DFT results

r²SCAN run on an O vacancy with added 2 H near the interface of SiO2 on Si(001) (model 2), 1.4 Å into the amorphous SiO2 from interface 1 (remark: one site in one model; this method missed its lab check) finished: Si-H bond length (charge state 0) = 1.460 Å, harmonic Si-H stretch wavenumber (charge state 0) = 2353 cm-1, anharmonic Si-H stretch wavenumber (charge state 0) = 2294 cm-1, harmonic Si-D stretch wavenumber (charge state 0) = 1693 cm-1, anharmonic Si-D stretch wavenumber (charge state 0) = 1662 cm-1
r²SCAN run on S on Si's site with added H near the interface of pseudomorphic Si0.75Ge0.25 on Si(001), 3.3 Å into the Si0.75Ge0.25 from interface 1 (remark: one site in one model; this method missed its lab check) finished: Si-H bond length (charge state +1) = 1.467 Å, harmonic Si-H stretch wavenumber (charge state +1) = 2287 cm-1, anharmonic Si-H stretch wavenumber (charge state +1) = 2205 cm-1, harmonic Si-D stretch wavenumber (charge state +1) = 1645 cm-1, anharmonic Si-D stretch wavenumber (charge state +1) = 1603 cm-1
r²SCAN run on a Si dangling bond (backed by two N and one O) with added H near the interface of Si2N2O on Si(001), 3.4 Å into the amorphous Si2N2O from interface 2 (remark: one site in one model; this method missed its lab check) finished: Si-H bond length (charge state 0) = 1.432 Å, harmonic Si-H stretch wavenumber (charge state 0) = 2562 cm-1, anharmonic Si-H stretch wavenumber (charge state 0) = 2514 cm-1, harmonic Si-D stretch wavenumber (charge state 0) = 1843 cm-1, anharmonic Si-D stretch wavenumber (charge state 0) = 1818 cm-1
r²SCAN run on Si vacancy plus 3 H atoms near the interface of HfO2 on an Si(001) substrate, 3.1 Å below the upper HfO2/Si(001) interface (interface 1), in the Si (remark: one site in one model; this method missed its lab check) finished: Si-H bond length (charge state 0) = 1.485 Å, harmonic Si-H stretch wavenumber (charge state 0) = 2211 cm-1, anharmonic Si-H stretch wavenumber (charge state 0) = 2138 cm-1, harmonic Si-D stretch wavenumber (charge state 0) = 1591 cm-1, anharmonic Si-D stretch wavenumber (charge state 0) = 1553 cm-1